r²SCAN gives CaSc2O (R-3m, No. 166) a bulk elastic modulus of 62 GPa.